First-principles data

Formula & Space group & Functional & Result \\
\hline
FePt (iron platinum) & Pmma & DFT (r2SCAN) & ω_p 6.19 eV; RMS Fermi velocity 6.31 ×10⁵ m/s; ρλ 9.97 ×10⁻¹⁶ Ω m²; minimum plasma energy ħω_p 5.92 eV; maximum plasma frequency 6.44 eV; resistivity × MFP along the best axis 7.36 ×10⁻¹⁶ Ω m² \\
Ca4PuS5 & I4/mmm & DFT (r2SCAN) & Ca-3d N(E_F) per eV per Ca atom 0.056; Pu-6d N(E_F) per eV per Pu atom 0.24; Pu-5f N(E_F) per eV per Pu atom 1.11; S-3p N(E_F) per eV per S atom 0.011 \\
CaGaRh2Y & Imm2 & DFT (r2SCAN) & bare conduction-electron plasma energy E_p 4.12 eV; minimum Drude plasma frequency over polarization directions 3.44 eV; lowest-energy plasmon 11.95 eV; solar absorptivity of the opaque material 45 %; VLT (10 nm film) 33 %; hyperbolic bandwidth 0.00 eV \\
BaCu2Ge2O7 & Pnma & DFT (r2SCAN) & electron DOS mass m_de 9.3 m0; conduction-band effective DOS at 300 K 7.1e+20 per cm³; spacing of the two lowest conduction bands in the spin channel of the CBM 0.00 eV; effective hole mass 10 m0; valence band DOS mass 14 m0; valence band effective density of states N_v at 300 K 1.3e+21 per cm³ \\
Li3DyEr2S6 & C2/m & DFT (r2SCAN) & out-of-plane hole effective mass (⊥ ab) 0.45 m0; m*_h,a 2.1 m0; m_h* (∥ b) 2.2 m0 \\
Al2CoRh & P4/mmm & DFT (r2SCAN) & σ_abs/V for a small spherical nanoparticle in water at λ = 400–700 nm 18 μm²/μm³; σ_abs/V for a small spherical nanoparticle in water at λ = 700–1350 nm 6.7 μm²/μm³ \\
MoFeNiIr & I-4m2 & DFT (r2SCAN) & Mo–Fe nearest-neighbor distance 2.63 Å; Ni–Ir nearest-neighbor distance 2.63 Å \\
BBiO4Ra & Pnma & DFT (r2SCAN) & electric field gradient (EFG) V_zz at boron nuclei 3.07 ×10²¹ V/m²; EFG asymmetry (B) 0.09; magnitude of C_Q(B) 3.01 MHz; highest-frequency B NQR line 1.51 MHz \\
CaYCuSi3 & Fmmm & DFT (r2SCAN) & lightness (L*) 73; CIE 1976 a* coordinate -2; b* coordinate in CIELAB colour space 5; chroma C* 5 \\
C16H16ClN3O4 & P-1 & r2SCAN+rVV10 & conduction-band effective mass 49.00 m0 \\
HfFe6Ge4Si2 & P6/mmm & DFT (r2SCAN) & net magnetization 0.00 Bohr magnetons per atom \\
empressite (AgTe) & - & r2SCAN+rVV10 & band-gap shift per unit pressure -18.0 meV/GPa; calculated change in band gap per unit volumetric strain 0.67 eV; calculated a_V (lowest direct gap) -0.38 eV; B 37.2 GPa \\
C10H10CrO5S & P-1 & r2SCAN+rVV10 & magnitude of C_Q(S) 26.0 MHz; highest-frequency S NQR line 13.1 MHz \\
Mg6PdAg2 & P-3m1 & DFT (r2SCAN) & 4d orbital population per Pd atom (occupied states) 9.7; centroid of the occupied Pd 4d PDOS (E_F = 0) -3.01 eV; 4d orbital population per Ag atom (occupied states) 9.9; centroid of the occupied Ag 4d PDOS (E_F = 0) -5.42 eV \\
AgSnZn4 & F-43m & DFT (r2SCAN) & compression modulus 77 GPa \\
F9RbV3 & P6/mmm & r2SCAN+U & V–F nearest-neighbor distance 1.95 Å; Rb–F nearest-neighbor distance 3.27 Å \\
PSb2Te3Y6 & C2/m & r2SCAN+rVV10 & interband imaginary permittivity ε″ at 3 eV 7.6; interband imaginary permittivity ε″ at 5 eV 10 \\
CuAs2O6 & C2/c & r2SCAN shifted to the HSE06 gap & long-wavelength refractive index 1.78; electronic dielectric constant 3.17; refractive index at a wavelength of 589 nm 1.81; optical anisotropy Δn in the long-wavelength limit 0.068; Δn(589 nm) 0.074; Abbe number V_d 34 \\
As2CdCs2K2 & R-3m & r2SCAN+rVV10 & volume per atom 42.5 Å³/atom \\
CoZr2 & Cmcm & DFT (r2SCAN) & electric field gradient (EFG) V_zz at cobalt nuclei 7.25 ×10²¹ V/m²; EFG asymmetry (Co) 0.62; magnitude of C_Q(Co) 73.7 MHz; highest-frequency Co NQR line 15.1 MHz \\
Sr2ZnGe2O7 & P-421m & DFT (r2SCAN) & energy separation ΔE to the next valence band 0.00 eV \\
Ca2MgNSb & P4/mmm & DFT (r2SCAN) & solar absorptivity of the opaque material 70 %; VLT (10 nm film) 58 %; hyperbolic bandwidth 0.00 eV; average interband dielectric loss factor ε″ over the 800–2500 nm band 3.3 \\
Cu2Mg2Sb4Sr3 & P-3m1 & r2SCAN+rVV10 & calculated direct band gap with SOC 1.00 eV \\
MgNb4O10 & P1 & DFT (r2SCAN) & m* of holes at 37° from the normal to (001) 1.2 m0; hole effective mass at 30° from the b axis 3.6 m0; hole effective mass m_h* at 7° from the (100) normal 6.7 m0 \\